Simulation summary

[LAK on r²SCAN geometries] MgZnO2 (Pmc21) with Sb on 6.25% of the Zn sites (1.3×10²¹ cm⁻³), ordered alloy, periodic array of neutral dopants, at the undoped r2SCAN lattice, site symmetry m, no spin-orbit coupling (remark: not checked against measurements; another form is close in energy, and other methods may prefer it): root-mean-square matrix element for electron scattering by dopants, multiplied by the cell volume, at wavevector transfer 0.74 Å⁻¹ and 1.26 eV from the band edge = 250 eV Å³
[r²SCAN] Zn2SnO4 (P4122) with Si on 6.25% of the Zn sites (1.5×10²¹ cm⁻³), periodic array of neutral dopants, site beside 4 O, at the undoped r2SCAN lattice, site symmetry 2, no spin-orbit coupling (remark: not checked against measurements; another form is close in energy, and other methods may prefer it): root-mean-square matrix element for electron scattering by dopants, multiplied by the cell volume, at wavevector transfer 0.81 Å⁻¹ and 1.69 eV from the band edge = 4 eV Å³
[LAK on r²SCAN geometries] GaN (P63mc) with Y on 1.39% of the Ga sites (6.1×10²⁰ cm⁻³), periodic array of neutral dopants, at the undoped r2SCAN lattice, no spin-orbit coupling (remark: not checked against measurements): root-mean-square matrix element for electron scattering by dopants, multiplied by the cell volume, at wavevector transfer 0.40 Å⁻¹ and 0.65 eV from the band edge = 25 eV Å³
[LAK on r²SCAN geometries] ZnO (P63mc) with Y on 1.39% of the Zn sites (5.9×10²⁰ cm⁻³), periodic array of neutral dopants, at the undoped r2SCAN lattice, no spin-orbit coupling (remark: not checked against measurements): root-mean-square matrix element for electron scattering by dopants, multiplied by the cell volume, at wavevector transfer 0.40 Å⁻¹ and 0.54 eV from the band edge = 35 eV Å³
[LAK on r²SCAN geometries] GaAs (F-43m) at 6.25% P occupancy of the As site (1.4×10²¹ P atoms per cm³), periodically repeated neutral dopants, lattice constants fixed at the undoped r2SCAN values, no SOC (remark: not checked against measurements): root-mean-square matrix element for electron scattering by dopants, multiplied by the cell volume, at wavevector transfer 1.11 Å⁻¹ and 0.41 eV from the band edge = 2 eV Å³
[LAK on r²SCAN geometries] Zn2SnO4 (P4122) with Hf replacing 6.25% of the Zn atoms, i.e. 1.5×10²¹ Hf atoms per cm³, periodically repeated neutral dopants, site with 6 O neighbors and point symmetry 2, r2SCAN lattice constants of the pristine host, no SOC (remark: not checked against measurements; another form is close in energy, and other methods may prefer it): root-mean-square matrix element for electron scattering by dopants, multiplied by the cell volume, at wavevector transfer 0.81 Å⁻¹ and 1.69 eV from the band edge = 24 eV Å³
[r²SCAN on r²SCAN+rVV10 geometries] 2H-WSe2 (P63/mmc) with Te on 6.25% of the Se sites (2.0×10²¹ cm⁻³), bulk layered crystal, periodic array of neutral dopants, at the undoped r2SCAN+rVV10 lattice, no spin-orbit coupling (remark: not checked against measurements): root-mean-square matrix element for electron scattering by dopants, multiplied by the cell volume, at wavevector transfer 1.10 Å⁻¹ and 0.03 eV from the band edge = 12 eV Å³